Compound & System & Functional & Remark & Result \\
\hline
interstitial hydrogen near the interfaces of SiO2 with the two polar faces of Al0.25Ga0.75N & depth 4.8 Å in Al0.25Ga0.75N from interface 2 (N-polar (000-1) Al0.25Ga0.75N/SiO2), q = +1: bonded to 1 N, q = -1: bonded to 3 Al & HSE06 hybrid DFT & one site in one model; one charge is only metastable; this method missed its lab check & ε(+1/0) − E_VBM, Al0.25Ga0.75N 3.78 eV; CTL (+1/0) depth below the Al0.25Ga0.75N CBM -0.06 eV; trap energy ET − EV for the +1/0 transition, with respect to the a-SiO2 valence band 4.73 eV; trap depth below the conduction band of amorphous SiO2, +1/0 transition 2.75 eV \\
near-interfacial V_O defect with one H atom added, a-HfO2 on a-InGaZnO4 & depth in a-InGaZnO4 = 0.8 Å, relative to interface 1 & HSE06 hybrid DFT & one site in one model; the passivant doesn't stay bonded at the defect & spin-only total magnetic moment of the supercell, charge state +2 1 μB; closest-neighbor bond length of the H atom, to O, charge state +2 0.977 Å; IAO atomic charge of H for the defect in charge state +2 0.37 e; largest atomic Hirshfeld spin population, on Ga, charge state +2 0.34 μB \\